[r2SCAN+rVV10] Cr2TaTe6 (space group #12): stiffness coefficient c46 = 3.4 GPa
[r2SCAN+rVV10] Cu5SeS2 (space group I4/mmm): volume-normalized absorption cross section of a small nanosphere in water (400–700 nm) = 8.5 μm²/μm³, volume-normalized absorption cross section of a small nanosphere in water (700–1350 nm) = 8.9 μm²/μm³
[r2SCAN] FeMg4O5 (space group #2): max. magnon speed = 13 km/s
[r2SCAN] Ni2RhS4 (space group #74): D(EF) = 0.51 per eV per atom
[r2SCAN] Y2Ir2Ga (space group C2/c): K0 = 122 GPa
[r2SCAN+rVV10] Ce2Cs3S6Sc (space group #12): electron effective mass along [010] = 0.63 m0, electron effective mass m* along a direction tilted 6° from the reciprocal axis a* = 0.65 m0, electron effective mass along a direction 6° from [001] = 0.73 m0
[r2SCAN] Ba2O4Po (space group #139): r2SCAN-calculated gap in the absence of spin-orbit effects = 0.57 eV
[r2SCAN] Ta5Ga4 (space group P63/mcm): volume = 16 Å3/atom